## Mo-site Ti at the commensurate MoSi2(110)/TaN(0001) heterointerface, with tetragonal MoSi2 and Ta-terminated TaN of WC type, on the most loosely packed Mo site, 0.71 nm²/solute, 4:9 matched surface cells, rotated 0.1°, TaN strained by 2.8%/2.5%
r2SCAN results
remark: not checked against measurements; an idealized interface, with no sites tried inside the TaN
ΔE_seg from a substitutional site in bulk MoSi2 (negative = attractive): -0.42 eV

## Sb substituting for Si at the coincidence interface of tetragonal MoSi2(110) with O-terminated α-quartz SiO2(0001), solute coverage 1 atom per 1.59 nm², 9:7 coincidence cell, 19° rotation, SiO2 strained 4.4% and 4%
RPBE results
remark: not checked against measurements; an idealized interface, with no sites tried inside the SiO2; the partner has distorted
energy change on moving the solute from a substitutional site in bulk MoSi2 to the most stable segregation site: -1.79 eV

## tetragonal MoSi2(110)/β-Si3N4(0001) coincidence interface with Cu substituting for Mo, solute coverage 1 atom per 0.53 nm², 3:1 coincidence cell, 29.9° rotation, Si3N4 strained 3.1% and 2.8%
r2SCAN results
remark: not checked against measurements; an idealized interface, with no sites tried inside the Si3N4
energy change on moving the solute from a substitutional site in bulk MoSi2 to the most stable segregation site: -3.50 eV

## W substituting for Si at the (211) twin boundary in C11b MoSi2, one solute atom per 0.85 nm²
r2SCAN results
remark: not checked against measurements
energy change on moving the solute from a substitutional site in bulk MoSi2 to the most stable segregation site: -2.92 eV